compound & symmetry & method & result \\
\hline
scandium platinum carbide Sc4PtC2 & Cmcm & DFT (r2SCAN) & volume 16.1 Å^3/atom \\
titanium ruthenium boride TiRuB & Pbam & DFT (r2SCAN) & bulk resistivity times mean free path along the axis where the product is largest 90.4 ×10⁻¹⁶ Ω m² \\
Y-Pd-Zn compound YPdZn4 & F-43m & DFT (r2SCAN) & ΔHf -0.41 eV per atom \\
Na2Tl2CoF6 & C2/m & r2SCAN+U & electron mass 4° off the a-axis 0.60 m_e; electron effective mass along the b axis 0.64 m_e; electron effective mass at 4° from the normal to the ab plane 2.6 m_e \\
Sr-Pd-Pt compound SrPd2Pt & R-3m & DFT (r2SCAN) & computed SOC-corrected band gap 0.00 eV \\
ThTe (thorium monotelluride) & Pm-3m & r2SCAN+rVV10 & abs. cross section per particle volume (small sphere in water, 400–700 nm) 17 μm²/μm³; abs. cross section per particle volume (small sphere in water, 700–1350 nm) 8.0 μm²/μm³ \\
Ba7Nb3O15 & P1 & DFT (r2SCAN) & band gap pressure coefficient 3.4 meV/GPa; computed volumetric deformation potential of the energy gap -0.26 eV; computed derivative of the smallest direct gap with respect to ln V 0.14 eV; bulk modulus B 76.9 GPa \\
La3BiPN & P21/m & r2SCAN+rVV10 & La 5d projected DOS at the Fermi level (states/eV per La atom) 0.024; La 4f projected DOS at the Fermi level (states/eV per La atom) 0.006; Bi 6s projected DOS at the Fermi level (states/eV per Bi atom) 0.00; Bi 6p projected DOS at the Fermi level (states/eV per Bi atom) 0.083; P 3p projected DOS at the Fermi level (states/eV per P atom) 0.015; N 2p projected DOS at the Fermi level (states/eV per N atom) 0.005 \\
MoP4 & C2/c & DFT (r2SCAN) & shear elastic modulus 105 GPa; tensile modulus 254 GPa; Poisson's coefficient ν 0.21; D_calc 4.48 g/cc; bulk modulus B 141 GPa; AU 0.67 \\
sodium copper fluoride Na6CuF12 & R-3 & DFT (r2SCAN) & convex hull distance ΔE_hull 31 meV per atom; cohesion energy 3.34 eV per atom; D_calc 2.89 g/cc \\
barium rhodium silicide Ba2Rh2Si & C2/c & DFT (r2SCAN) & elastic constant C11 48.6 GPa; elastic constant C12 31.6 GPa; elastic constant C13 34.5 GPa; elastic constant C22 71.8 GPa; elastic constant C23 40.2 GPa; elastic constant C33 97.6 GPa \\
TiAuZn6 & P4/mmm & DFT (r2SCAN) & B0 115 GPa \\